## scheelite-type LuVO4 in I41/a
r2SCAN results
magnetic moment per atom: 0.00 μB per atom

## tetragonal Hg in P4/mmm, No. 123
r2SCAN results
magnetic moment per atom: 0.00 μB per atom